With DD-RSH-CAM, we obtain for Gd on Ta's site in B-Ta2O5 [C2/c] a ZPL energy for electron capture by the -1 charge state of 3.58 eV, a reorganisation energy λ for electron capture by a centre of charge -1 of 1.77 eV, a mean phonon energy E_ph for capture of an electron by the -1 charge state of 51 meV, a Huang–Rhys factor (lower bound) for electron capture in the -1 charge state of 34.8, a classical barrier height E_b for radiationless electron capture at defect charge -1 of 0.46 eV and a luminescence band maximum for radiative capture of an electron by the defect with charge -1 of 1.81 eV. Calculations on interstitial Ti in wurtzite CdS [P63mc] with HSE06 (remark: a lower state may be missing; this method missed its lab check on levels) yield a ZPL energy for electron capture by the +3 charge state of 1.54 eV, a reorganisation energy λ for electron capture by a centre of charge +3 of 0.49 eV, a mean phonon energy E_ph for capture of an electron by the +3 charge state of 33 meV, a Huang–Rhys factor (lower bound) for electron capture in the +3 charge state of 14.9, a classical barrier height E_b for radiationless electron capture at defect charge +3 of 0.57 eV and a luminescence band maximum for radiative capture of an electron by the defect with charge +3 of 1.05 eV. Calculations on Zr on Al's site in YAG (Y3Al5O12) [Ia-3d] (on the 16a site with 6 O neighbours at a mean 1.92 Å) with HSE06 (remark: a lower state may be missing; a charge may not be stable; this method missed its lab check on levels) yield a zero-phonon line energy E_ZPL for capture of a hole by the defect with charge 0 of 5.85 eV, a relaxation energy for hole capture in charge state 0 of 1.20 eV, an avg. phonon energy (h⁺ capture at q = 0) of 64 meV, a lower limit on the Huang–Rhys factor for hole capture by a center of charge 0 of 18.9, a classical barrier for nonradiative hole capture in charge state 0 of 4.50 eV and a peak emission energy E_em for hole capture at charge 0 (if radiative) of 4.65 eV. With HSE06, we obtain for iron at an interstitial site in wurtzite ZnO [P6_3mc, hexagonal] (remark: a lower state may be missing; this method missed its lab check on levels) a ZPL energy for electron capture by the +3 charge state of 1.68 eV and a reorganisation energy λ for electron capture by a centre of charge +3 of 1.48 eV. With DD-RSH-CAM, we obtain for interstitial P in alpha-Si3N4 [P31c] (remark: a lower state may be missing; this method missed its lab check on levels) a zero-phonon line energy E_ZPL for capture of a hole by the defect with charge -1 of 4.09 eV, a relaxation energy for hole capture in charge state -1 of 1.21 eV, an avg. phonon energy (h⁺ capture at q = -1) of 68 meV, a lower limit on the Huang–Rhys factor for hole capture by a center of charge -1 of 17.9, a classical barrier for nonradiative hole capture in charge state -1 of 1.70 eV and a peak emission energy E_em for hole capture at charge -1 (if radiative) of 2.87 eV. Calculations on Hf on B's site in BN [F-43m] with HSE06 (remark: this method missed its lab check on levels) yield a zero-phonon line energy E_ZPL for capture of a hole by the defect with charge 0 of 5.11 eV, a relaxation energy for hole capture in charge state 0 of 0.59 eV, an avg. phonon energy (h⁺ capture at q = 0) of 101 meV, a classical barrier for nonradiative hole capture in charge state 0 of 8.61 eV, a peak emission energy E_em for hole capture at charge 0 (if radiative) of 4.52 eV and a luminescence band width at 300 K for capture of a hole by the defect with charge 0 of 0.59 eV. With DD-RSH-CAM, we obtain for palladium substituting for gallium in hexagonal GaN a zero-phonon line energy E_ZPL for capture of a hole by the defect with charge -1 of 2.39 eV, a relaxation energy for hole capture in charge state -1 of 0.55 eV, an avg. phonon energy (h⁺ capture at q = -1) of 59 meV, a lower limit on the Huang–Rhys factor for hole capture by a center of charge -1 of 9.3, a classical barrier for nonradiative hole capture in charge state -1 of 1.55 eV and a peak emission energy E_em for hole capture at charge -1 (if radiative) of 1.84 eV. With r²SCAN with HSE06 band edges, we obtain for platinum substituting for zirconium in tetragonal ZrO2 a zero-phonon line energy E_ZPL for capture of a hole by the defect with charge -4 of 3.70 eV, a relaxation energy for hole capture in charge state -4 of 1.64 eV, an avg. phonon energy (h⁺ capture at q = -4) of 33 meV, a classical barrier for nonradiative hole capture in charge state -4 of 0.64 eV and a luminescence band width at 300 K for capture of a hole by the defect with charge -4 of 0.73 eV. Calculations on arsenic substituting for aluminum in cubic AlP with HSE06 yield a ZPL energy for electron capture by the +2 charge state of 1.33 eV, a reorganisation energy λ for electron capture by a centre of charge +2 of 0.28 eV, a mean phonon energy E_ph for capture of an electron by the +2 charge state of 43 meV, a Huang–Rhys factor (lower bound) for electron capture in the +2 charge state of 6.5, a classical barrier height E_b for radiationless electron capture at defect charge +2 of 0.98 eV and a luminescence band maximum for radiative capture of an electron by the defect with charge +2 of 1.05 eV. With HSE06, we obtain for germanium substituting for molybdenum in 2H-MoS2 a zero-phonon line energy E_ZPL for capture of a hole by the defect with charge -2 of 0.84 eV, a relaxation energy for hole capture in charge state -2 of 0.05 eV, a peak emission energy E_em for hole capture at charge -2 (if radiative) of 0.79 eV and a luminescence band width at 300 K for capture of a hole by the defect with charge -2 of 0.12 eV. With r²SCAN+rVV10 with HSE06 band edges, we obtain for manganese at an interstitial site in 2H-WSe2 (remark: a lower state may be missing; a charge may not be stable) a zero-phonon line energy E_ZPL for capture of a hole by the defect with charge +1 of 1.00 eV, a relaxation energy for hole capture in charge state +1 of 0.03 eV and a luminescence band width at 300 K for capture of a hole by the defect with charge +1 of 0.09 eV. Calculations on palladium substituting for indium in cubic In2O3 (Wyckoff 8a site, 6-fold coordinated by O, mean neighbour distance 2.18 Å) with DD-RSH-CAM yield a zero-phonon line energy E_ZPL for capture of a hole by the defect with charge 0 of 2.72 eV, a relaxation energy for hole capture in charge state 0 of 1.29 eV, an avg. phonon energy (h⁺ capture at q = 0) of 53 meV, a lower limit on the Huang–Rhys factor for hole capture by a center of charge 0 of 24.4, a classical barrier for nonradiative hole capture in charge state 0 of 0.40 eV and a peak emission energy E_em for hole capture at charge 0 (if radiative) of 1.43 eV. With HSE06, we obtain for gold substituting for carbon in 3C-SiC [F-43m, cubic] a zero-phonon line energy E_ZPL for capture of a hole by the defect with charge +2 of 1.26 eV, a relaxation energy for hole capture in charge state +2 of 0.30 eV, an avg. phonon energy (h⁺ capture at q = +2) of 73 meV, a classical barrier for nonradiative hole capture in charge state +2 of 0.76 eV, a peak emission energy E_em for hole capture at charge +2 (if radiative) of 0.96 eV and a luminescence band width at 300 K for capture of a hole by the defect with charge +2 of 0.37 eV. Calculations on gallium substituting for silicon in α-quartz SiO2 [P3_221, trigonal] with HSE06 (remark: a lower state may be missing; not checked against measurements) yield a ZPL energy for electron capture by the 0 charge state of 6.41 eV, a reorganisation energy λ for electron capture by a centre of charge 0 of 1.57 eV, a mean phonon energy E_ph for capture of an electron by the 0 charge state of 83 meV, a Huang–Rhys factor (lower bound) for electron capture in the 0 charge state of 18.9, a classical barrier height E_b for radiationless electron capture at defect charge 0 of 3.75 eV and a luminescence band maximum for radiative capture of an electron by the defect with charge 0 of 4.85 eV. Calculations on tungsten substituting for gallium in GaAl7N8 [Cm, monoclinic] (alloy with ordered site occupancies) with HSE06 yield a ZPL energy for electron capture by the +2 charge state of 3.03 eV, a reorganisation energy λ for electron capture by a centre of charge +2 of 0.78 eV, a mean phonon energy E_ph for capture of an electron by the +2 charge state of 95 meV, a Huang–Rhys factor (lower bound) for electron capture in the +2 charge state of 8.2, a classical barrier height E_b for radiationless electron capture at defect charge +2 of 1.62 eV and a luminescence band maximum for radiative capture of an electron by the defect with charge +2 of 2.25 eV. Calculations on chromium substituting for indium in InAl7N8 [Cm, monoclinic] (alloy with ordered site occupancies) with DD-RSH-CAM (remark: this method missed its lab check on levels) yield a ZPL energy for electron capture by the +1 charge state of 2.73 eV, a reorganisation energy λ for electron capture by a centre of charge +1 of 1.01 eV, a mean phonon energy E_ph for capture of an electron by the +1 charge state of 95 meV, a Huang–Rhys factor (lower bound) for electron capture in the +1 charge state of 10.6, a classical barrier height E_b for radiationless electron capture at defect charge +1 of 0.73 eV and a luminescence band maximum for radiative capture of an electron by the defect with charge +1 of 1.72 eV. Calculations on tungsten at an interstitial site in ZB InP with r²SCAN+rVV10 with HSE06 band edges (remark: a lower state may be missing) yield a zero-phonon line energy E_ZPL for capture of a hole by the defect with charge +1 of 0.86 eV, a relaxation energy for hole capture in charge state +1 of 0.46 eV, an avg. phonon energy (h⁺ capture at q = +1) of 18 meV, a lower limit on the Huang–Rhys factor for hole capture by a center of charge +1 of 25.6, a classical barrier for nonradiative hole capture in charge state +1 of 0.09 eV and a luminescence band width at 300 K for capture of a hole by the defect with charge +1 of 0.37 eV. With r²SCAN with HSE06 band edges, we obtain for interstitial Fe in GeSi3 [P-4m2] (an ordered alloy) (remark: a lower state may be missing; this method missed its lab check on levels) a ZPL energy for electron capture by the +1 charge state of 0.60 eV, a reorganisation energy λ for electron capture by a centre of charge +1 of 0.13 eV and an emission FWHM at 300 K for electron capture in charge state +1 of 0.20 eV. Calculations on Y on Ti's site in tetragonal PbTiO3 [P4mm] with DD-RSH-CAM (remark: not converged with the cell's size; this method missed its lab check on levels) yield a ZPL energy for electron capture by the 0 charge state of 3.43 eV, a reorganisation energy λ for electron capture by a centre of charge 0 of 0.95 eV, a mean phonon energy E_ph for capture of an electron by the 0 charge state of 50 meV, a Huang–Rhys factor (lower bound) for electron capture in the 0 charge state of 19.2, a classical barrier height E_b for radiationless electron capture at defect charge 0 of 1.62 eV and a luminescence band maximum for radiative capture of an electron by the defect with charge 0 of 2.48 eV. With DD-RSH-CAM, we obtain for aluminum substituting for tin in tetragonal rutile SnO2 (remark: this method missed its lab check on levels) a ZPL energy for electron capture by the 0 charge state of 2.12 eV, a reorganisation energy λ for electron capture by a centre of charge 0 of 1.44 eV, a mean phonon energy E_ph for capture of an electron by the 0 charge state of 56 meV, a Huang–Rhys factor (lower bound) for electron capture in the 0 charge state of 25.5 and a classical barrier height E_b for radiationless electron capture at defect charge 0 of 0.08 eV. With r²SCAN+rVV10 with HSE06 band edges, we obtain for iron at an interstitial site in zinc blende AlSb (remark: a lower state may be missing) a zero-phonon line energy E_ZPL for capture of a hole by the defect with charge 0 of 0.94 eV, a relaxation energy for hole capture in charge state 0 of 0.17 eV, an avg. phonon energy (h⁺ capture at q = 0) of 33 meV, a lower limit on the Huang–Rhys factor for hole capture by a center of charge 0 of 5.3, a classical barrier for nonradiative hole capture in charge state 0 of 0.86 eV and a luminescence band width at 300 K for capture of a hole by the defect with charge 0 of 0.24 eV. Calculations on interstitial Ru in monoclinic HfO2 [P21/c] with HSE06 (remark: a lower state may be missing; this method missed its lab check on levels) yield a ZPL energy for electron capture by the +2 charge state of 3.01 eV, a reorganisation energy λ for electron capture by a centre of charge +2 of 2.21 eV, a mean phonon energy E_ph for capture of an electron by the +2 charge state of 46 meV and a classical barrier height E_b for radiationless electron capture at defect charge +2 of 0.07 eV. Calculations on Au on Hf's site in HfZrO4 [P-1] (an ordered alloy) with DD-RSH-CAM yield a zero-phonon line energy E_ZPL for capture of a hole by the defect with charge -2 of 3.78 eV, a relaxation energy for hole capture in charge state -2 of 1.38 eV, an avg. phonon energy (h⁺ capture at q = -2) of 66 meV, a lower limit on the Huang–Rhys factor for hole capture by a center of charge -2 of 21.0, a classical barrier for nonradiative hole capture in charge state -2 of 1.05 eV and a peak emission energy E_em for hole capture at charge -2 (if radiative) of 2.40 eV. Calculations on hydrogen substituting for fluorine in rhombohedral YOF [R-3m, rhombohedral] with HSE06 (remark: a charge may not be stable; the carriers may be the host's own) yield a zero-phonon line energy E_ZPL for capture of a hole by the defect with charge -1 of 6.16 eV, a relaxation energy for hole capture in charge state -1 of 1.21 eV, an avg. phonon energy (h⁺ capture at q = -1) of 63 meV, a lower limit on the Huang–Rhys factor for hole capture by a center of charge -1 of 19.1, a classical barrier for nonradiative hole capture in charge state -1 of 5.08 eV and a peak emission energy E_em for hole capture at charge -1 (if radiative) of 4.95 eV.